Al$_5$Ba$_5$P [P-6m2], neutral vacancy on the Ba sublattice (9-fold site), 44-atom supercell, referenced to the pure elements | HSE06 hybrid DFT (remark: doubtful: it includes the strain energy of another functional's geometry) | E$_{form}$ 0.59 eV
Sn4Si4CGe7 [Pm], neutral Sn vacancy (site 2 of 4), 32-atom cell, from the pure elements | rMS-RPBEl (remark: doubtful: it includes the strain energy of another functional's geometry) | E$_{form}$ 1.90 eV
LaIrIn4 [Pmma], neutral Ir vacancy, 24-atom cell, from the pure elements | HSE06 hybrid DFT (remark: doubtful: it includes the strain energy of another functional's geometry) | E$_{form}$ 1.76 eV
Cu$_2$NiCo$_5$ [Pmm2], neutral antisite Co on the Cu sublattice (next to 10 Co and 2 Cu), 32-atom supercell, referenced to the pure elements | HSE06 hybrid DFT (remark: doubtful: it includes the strain energy of another functional's geometry) | E$_{form}$ -0.67 eV
Al$_4$Fe$_2$Sc [I4/mmm], neutral antisite Sc on the Al sublattice, 28-atom supercell, referenced to the pure elements | MACE-MPA-0 (machine-learned potential) | E$_{form}$ 1.07 eV
GaAgSr$_2$ [P4/mmm], neutral vacancy on the Ga sublattice, 32-atom supercell, referenced to the pure elements | GGA-PBEsol | E$_{form}$ 0.70 eV
TiTaRu4Al2 [P4/mmm], neutral Al vacancy (site 2 of 2), 32-atom cell, from the pure elements | GGA-PBEsol | E$_{form}$ 5.14 eV
In$_6$NAs$_5$ [P3m1], neutral antisite In on the As sublattice (site 5 of 5), 36-atom supercell, referenced to the pure elements | SOGGA | E$_{form}$ 1.99 eV